Calculated properties

Within PET-MAD-S 1.6 (machine-learned potential), Sn3Se4 (space group #55) (remark: doubtful: it relaxed to a cell whose proportions differ from the given one's by over 8%) is found to have a compression modulus of 22 GPa.
ZrTiN2 (space group #51) was studied in r2SCAN, where its electron-phonon coupling parameter equals 0.551 and its electron mean free path λ (300 K) equals 5.040 nm.
titanium(IV) oxide (TiO2) (space group #59) was studied in r2SCAN (remark: doubtful: two programs disagree under PBEsol), where its ΔEf equals -3.3 eV/atom. Experimentally, TiO2 (phase not stated) has a formation enthalpy of -940 kJ/mol (298 K).
PbMgZn2Se2Te2 (space group #8) was studied in PBEsol, where its volume per atom equals 26 Å³/atom.